Computed values

ωB97X-D3(BJ) predicts that the transition state of the gas-phase reaction Hf(MeCp)2(CH3)2 + HOSiH2OSiH2OH → Hf(OSiH2OSiH2OH)(MeCp)2(CH3) + CH4 (singlet path, step 2 of 2; path: direct proton transfer from the second OH; second reactant: a molecular model of a pair of neighbouring silanols; surface modeled: silica) has a d(Hf–O) for the bond formed by the reaction of 2.38 Å, a MBO(Hf–O) for the bond formed during the reaction of 0.42, a d(H–C) for the bond formed by the reaction of 1.10 Å, a MBO(H–C) for the bond formed during the reaction of 0.99, a d(H–O) for the bond formed by the reaction of 1.17 Å and a MBO(H–O) for the bond formed during the reaction of 0.48.